Computed values

compound; case; functional; remark; result
CH₃C(CH₂)C(CH₂)(CH₃)O(ads) → CH₃C(CH₂)(O)C(CH₂)CH₂(ads) + H(ads) on the Ru(101̄1) surface; -; rev-vdW-DF2; this method missed its lab check; intrinsic activation energy of the surface step, from the adsorbed reactant 0.36 eV
Y-substituted wurtzite Al₀.₆₇Sc₀.₃₃N (2.08% cation-site substitution); stress-free, single Al₃₁Sc₁₆YN₄₈ special quasirandom structure, collective polarization reversal through the hexagonal-BN-like intermediate; HSE06 on r2SCAN+rVV10 geometries; -; theoretical energy band gap (at the transition state) 2.76 eV
bare Cu(111) slab; "O atom (in CO; bonded to C) of reacted Fe(CO)5 (split into C4FeO4 (on Cu) and CO (on Cu)), surface coverage 1.14 nm⁻²"; RPBE ΔSCF on r2SCAN+rVV10 geometries; "not checked against measurements; other products may be lower"; O 1s core-electron binding energy (CEBE) shift, with the work function of the surface without adsorbate added, vs. the mean CEBE of the inequivalent O atoms attached to C in an isolated Fe(CO)₅ molecule -3.88 eV
gas-phase reaction TaF4Cl → TaF3Cl + F; -; CCSD(T)//PBE0-D3(BJ); -; reaction enthalpy for bond cleavage at 298 K 573.5 kJ/mol